First-principles data

Within PBEsol, a supported Zn_2 cluster on bare α-Al₂O₃(0001) (before reaction with the surface) (remark: the same calculation in r2SCAN+rVV10 missed its lab check; may include a change of the surface itself; a much lower form may have been missed) is found to have an energy of the heaped or upright form less the flat-lying form of 1.70 eV. Within RPBE, zinc cluster (n = 4) on a bare TiN(111) substrate with an titanium-terminated surface (before reaction with the surface) (remark: the same calculation in r2SCAN+rVV10 missed its lab check; a larger cell may hold a lower, longer shape; the program warned about an electronic state; the slab's magnetism may be an artefact) is found to have an energy of the heaped or upright form less the flat-lying form of 0.78 eV. a 3-atom Fe cluster on monolayer WSe2 (unreacted with the surface) was studied in r²SCAN+rVV10 (remark: this method missed its lab check; the flat form isn't level), where its energy of the heaped or upright form less the flat-lying form equals -0.07 eV. Within PBEsol, Al_4 on bare Si(100)-p(2×2) with tilted (buckled) dimers (before reaction with the surface) (remark: the same calculation in r2SCAN+rVV10 missed its lab check; the flat form isn't level) is found to have an energy of the heaped or upright form less the flat-lying form of 1.17 eV. 6-atom Ir nucleus on a Ru(0001) substrate (before reaction with the surface) was studied in PBEsol (remark: the same calculation in r2SCAN+rVV10 missed its lab check; a larger cell may hold a lower, longer shape), where its energy of the heaped or upright form less the flat-lying form equals 1.76 eV. Within r²SCAN+rVV10, Ti6 cluster on freestanding monolayer MoS₂ with one in 16 top S atoms missing (before reaction with the surface) (remark: this method missed its lab check; rests on an intact structure that is metastable against reacting with the surface; the flat form isn't level) is found to have an energy of the heaped or upright form less the flat-lying form of 0.09 eV. a 6-atom Rh cluster on θ-TaN(0001) with a full layer of NH in the sites of the next N (before reaction with the surface) was studied in PBEsol (remark: the same calculation in r2SCAN+rVV10 missed its lab check; a lower flat form between the capping groups may have been missed; rests on an intact structure that is metastable against reacting with the surface; the program warned about an electronic state; an idealized termination; the flat form isn't level), where its energy of the heaped or upright form less the flat-lying form equals -3.10 eV. Fe_3/graphene (before reaction with the surface) was studied in PBEsol (remark: the same calculation in r2SCAN+rVV10 missed its lab check), where its energy of the heaped or upright form less the flat-lying form equals -0.12 eV. Within rev-vdW-DF2, Fe_3 on clean monoclinic HfO₂(1̄11) (before reaction with the surface) (remark: the same calculation in r2SCAN+rVV10 missed its lab check) is found to have an energy of the heaped or upright form less the flat-lying form of 0.47 eV. rhodium cluster (n = 4) on a bare GaN(101̄0) substrate (before reaction with the surface) was studied in HSE06+D3(BJ)//r²SCAN+rVV10 (remark: the same calculation in r2SCAN+rVV10 missed its lab check; a larger cell may hold a lower, longer shape), where its energy of the heaped or upright form less the flat-lying form equals 0.13 eV.